Simulation summary

1. Al5 Co2 [R-3m, #166], ferromagnetic configuration: mTASK magnetic moment 0.3 μB per atom
2. B2 Co2 La1 O3 Y2 [I4/mmm, #139]: PBEsol+DMFT largest screened d-shell local moment in the paramagnetic phase 0.080 μB, highest instantaneous on-site magnetic moment of the d electrons 1.341 μB, quasiparticle mass renormalisation 1.101
3. La1 P2 Pt2 Sr1 [P-3m1, #164], +2% biaxial strain parallel to (0001): PET-OMat-S (machine-learned potential) ΔE vs. the undeformed cell 10.88 meV per atom, direction-averaged in-plane stress σ_ip (positive for tension) 3.922 GPa
4. Sr2Cr2O5 [Pmmm]: GGA-PBEsol E_form -2.4 eV per atom
5. Si3 Sn4 [R3m, #160], under biaxial strain of +2% in the (0001) plane, other dimensions fixed: LDA electronic density of states near the Fermi level (within about 0.4 eV) 0.092 states/eV per atom
6. YCu [Cmcm], on the lattice of YAu: optB88-vdW electronic density of states near the Fermi level (within about 0.2 eV) 0.915 states/eV per atom, average Fermi velocity 2.967 10⁵ m/s
7. Cu2 Se3 Si1 [Cm, #8], Cm ordering: PET-OMat-S (machine-learned potential) bulk modulus B_0 57 GPa
8. ordered Si0.25Ge0.75 [P-4m2, #115]: GFN1-xTB (tight binding) average volume per atom 24 A^3/atom